Simulation summary

Calculations on zirconium silicon selenide (001)/zinc tin arsenide (100) with r2SCAN+rVV10 (remark: this method failed a lab check: work of separation) yield a work of separation W_sep of 0.207 J m-2.

Calculations on tungsten disulfide (0001)/copper gallium diselenide (101) with r2SCAN+rVV10 yield a work of separation W_sep of 0.226 J m-2, a shortest distance across the interface of 3.34 Å and an interface dipole of 0.0609 eV.

With r2SCAN+rVV10, we obtain for calcium sulfate (001)/silicon(110), fit 2 a work of separation W_sep of 0.241 J m-2, a shortest distance across the interface of 1.85 Å and an interface dipole of -0.866 eV.

With r2SCAN+rVV10, we obtain for scandium monosilicide (111)/CaCd₂As₂(101̄1) (remark: this method failed a lab check: work of separation) a work of separation W_sep of 1.01 J m-2.

Calculations on Fm-3m Pt(111) on R-3m Bi4Se3(0001), fit 2 with r2SCAN+rVV10 yield a work of separation W_sep of 1.72 J m-2, a shortest distance across the interface of 2.66 Å and a junction contact potential of 1.33 eV.

With r2SCAN+rVV10, we obtain for I41/amd Sn(110) on I4/m Ti5Te4(110) a work of separation W_sep of 0.852 J m-2, a shortest distance across the interface of 2.89 Å and a junction contact potential of 0.727 eV.

Calculations on hexagonal yttrium disilicide (112̄0)/NbAu₂(101̄0), fit 4 with r2SCAN+rVV10 yield a work of separation W_sep of 3.00 J m-2, a shortest distance across the interface of 2.42 Å and a junction contact potential of -0.213 eV.

With r2SCAN+rVV10, we obtain for titanium(101̄1)/silicon disulfide (010) (remark: this method failed a lab check: work of separation) a work of separation W_sep of 2.49 J m-2.

With r2SCAN+rVV10, we obtain for zinc-blende boron nitride (100)/zinc diphosphide (001) a work of separation W_sep of 1.41 J m-2, a shortest distance across the interface of 1.66 Å and an interface dipole of 2.71 eV.

With r2SCAN+rVV10, we obtain for dihafnium silicide (001)/copper(111), fit 2 a work of separation W_sep of 3.73 J m-2, a shortest distance across the interface of 2.54 Å and a junction contact potential of -0.499 eV.

Calculations on Pnma SrNbO3(010) on Pm-3m BaMoO3(100) with r2SCAN+rVV10 yield a work of separation W_sep of 3.26 J m-2, a shortest distance across the interface of 2.02 Å and a junction contact potential of -0.856 eV.

With r2SCAN+rVV10, we obtain for rhombohedral lanthanum aluminate (0001)/barium metasilicate (001) a work of separation W_sep of 1.01 J m-2, a shortest distance across the interface of 2.44 Å and an interface dipole of 0.521 eV.

With r2SCAN+rVV10, we obtain for silver iodide (111)B/rhombohedral alumina(0001) a work of separation W_sep of 0.640 J m-2, a shortest distance across the interface of 2.40 Å and an interface dipole of -0.352 eV.

With r2SCAN+rVV10, we obtain for CoPt(100)/cubic gallium nitride (110) (remark: this method failed a lab check: work of separation) a work of separation W_sep of 2.19 J m-2.

With r2SCAN+rVV10, we obtain for scandium oxysulfide (0001)/germanium(111) a work of separation W_sep of 0.653 J m-2, a shortest distance across the interface of 2.02 Å and an interface dipole of -1.28 eV.

With r2SCAN+rVV10, we obtain for diplatinum silicide (101)/copper(110), fit 2 a work of separation W_sep of 3.28 J m-2, a shortest distance across the interface of 2.35 Å and a junction contact potential of 0.563 eV.